First-principles data

amorphous InGaZnO4, O atom (bonded to 3 In and 1 Zn; 3.75 Å from the defect) at interstitial H (charge +1; as a hydroxyl; nearest metals In at 2.5 Å, In at 2.7 Å, In at 2.7 Å, Ga at 2.7 Å and Ga at 2.8 Å); LAK on r²SCAN geometries (remark: such values missed their lab check; a learned potential made the glass); ¹⁷O quadrupole coupling constant (C_Q): -2.04 MHz